compound & symmetry & theory & remark & result \\
\hline
Cd2UO5 & C2/c, No. 15 & r2SCAN meta-GGA & - & highest phonon frequency 734 cm-1; highest longitudinal phonon frequency at gamma 734 cm-1; mean phonon frequency 280 cm-1; Debye temperature of the mean phonon frequency 537 K; widest phonon gap 20 cm-1; zero point energy 52.1 meV/atom \\
rubidium thiobarbiturate & C2/m, No. 12 & r2SCAN meta-GGA & - & highest phonon frequency 3222 cm-1; highest longitudinal phonon frequency at gamma 3222 cm-1; mean phonon frequency 887 cm-1; Debye temperature of the mean phonon frequency 1701 K; widest phonon gap 1344 cm-1; zero point energy 164.9 meV/atom \\
CoZr2S4 & Cm & r2SCAN meta-GGA & may be too low, without LO-TO splitting & highest phonon frequency 423 cm-1 \\
BaCuS3 & P21 & r2SCAN+rVV10 & - & highest phonon frequency 484 cm-1; mean phonon frequency 181 cm-1; Debye temperature of the mean phonon frequency 346 K; widest phonon gap 141 cm-1; zero point energy 33.6 meV/atom; isochoric specific heat at 298 K 0.387 J/(g K) \\
Sr3AlN3 & P63/m, No. 176 & r2SCAN meta-GGA & - & highest phonon frequency 741 cm-1; highest longitudinal phonon frequency at gamma 741 cm-1; mean phonon frequency 287 cm-1; Debye temperature of the mean phonon frequency 551 K; widest phonon gap 154 cm-1; zero point energy 53.5 meV/atom \\
Tm(SeO3)Cl & Pnma, No. 62 & r2SCAN meta-GGA & - & highest phonon frequency 913 cm-1; highest longitudinal phonon frequency at gamma 913 cm-1; mean phonon frequency 309 cm-1; Debye temperature of the mean phonon frequency 594 K; widest phonon gap 94 cm-1; zero point energy 57.5 meV/atom \\
CaHPO3·H2O & P21/c, No. 14 & r2SCAN+rVV10 & - & highest phonon frequency 3493 cm-1; highest longitudinal phonon frequency at gamma 3493 cm-1; mean phonon frequency 827 cm-1; Debye temperature of the mean phonon frequency 1587 K; widest phonon gap 890 cm-1; zero point energy 153.9 meV/atom \\
Mn2CrV3(PO4)6 & P1, No. 1 & r2SCAN+U & - & highest phonon frequency 1263 cm-1; highest longitudinal phonon frequency at gamma 1263 cm-1; mean phonon frequency 490 cm-1; Debye temperature of the mean phonon frequency 940 K; widest phonon gap 182 cm-1; zero point energy 91.1 meV/atom \\